Formula & Symmetry & Functional & Calculated direct band gap [eV] \\
\hline
CdS$_{2}$O$_{7}$ & No. 5 & DFT (r2SCAN) & 5.27 \\